{"compound": "Li(O2)4", "space_group": "R-3m", "system": "(01-12) surface, ending in half a plane of O over half a plane of O and 2 O", "method": "r2SCAN", "mean surface energy [J/m²]": 0.23, "mean tensile surface stress averaged over directions [N/m]": 0.3}
{"compound": "monoclinic barium vanadium oxide (Ba12V4O19)", "space_group": "#12", "system": "(001) facet, terminated by a half-occupied layer of Ba2O over Ba", "method": "r2SCAN", "moment within spheres of topmost atoms (V) [μB]": 0.79}
{"compound": "tetragonal Sr2CuInO3S", "space_group": "#129", "system": "(100) facet, terminated by Sr2CuInO3S over Sr2CuInO3S, from the bulk band edges", "method": "HSE06", "ionization potential [eV]": 3.91}
{"compound": "TmPtSb", "space_group": "F-43m", "system": "Pt vacancy, in the growth that favours it most", "method": "r2SCAN with HSE06 band edges", "formation energy with Fermi level in mid gap [eV]": 0.58}